Calculated properties

Within DFT-r2SCAN, CeLiSi2 [Pnma] is found to have a mean atoms-in-molecules (AIM) charge on Li of 0.85 e, a mean atoms-in-molecules (AIM) charge on Ce of 1.39 e and a mean atoms-in-molecules (AIM) charge on Si of -1.12 e.

Within r2SCAN+rVV10, CaYTeSe [R3m] is found to have a mean atoms-in-molecules (AIM) charge on Ca of 1.41 e, a mean atoms-in-molecules (AIM) charge on Y of 1.72 e, a mean atoms-in-molecules (AIM) charge on Te of -1.50 e and a mean atoms-in-molecules (AIM) charge on Se of -1.63 e.

CoGaV2 [P4/mmm] was studied in DFT-r2SCAN, where its mean atoms-in-molecules (AIM) charge on V equals 0.67 e, its mean atoms-in-molecules (AIM) charge on Co equals -0.71 e and its mean atoms-in-molecules (AIM) charge on Ga equals -0.64 e.

Within DFT-r2SCAN, AlCV3 [Pnma] is found to have a mean atoms-in-molecules (AIM) charge on V of 0.71 e, a mean atoms-in-molecules (AIM) charge on Al of -0.24 e and a mean atoms-in-molecules (AIM) charge on C of -1.88 e.

Within DFT-r2SCAN, BaCuGaPt [R3m] is found to have a mean atoms-in-molecules (AIM) charge on Ba of 1.26 e, a mean atoms-in-molecules (AIM) charge on Pt of -1.32 e, a mean atoms-in-molecules (AIM) charge on Cu of -0.19 e and a mean atoms-in-molecules (AIM) charge on Ga of 0.25 e.

Within r2SCAN+rVV10, Ca3MgTe4 [P4/mmm] is found to have a mean atoms-in-molecules (AIM) charge on Ca of 1.47 e, a mean atoms-in-molecules (AIM) charge on Mg of 1.64 e and a mean atoms-in-molecules (AIM) charge on Te of -1.51 e.

Mn23Tm6 [Fm-3m] was studied in DFT-r2SCAN, where its mean atoms-in-molecules (AIM) charge on Tm equals 1.25 e and its mean atoms-in-molecules (AIM) charge on Mn equals -0.33 e.

Cu2GaPd4 [P1] was studied in DFT-r2SCAN, where its mean atoms-in-molecules (AIM) charge on Pd equals -0.26 e, its mean atoms-in-molecules (AIM) charge on Cu equals 0.20 e and its mean atoms-in-molecules (AIM) charge on Ga equals 0.66 e.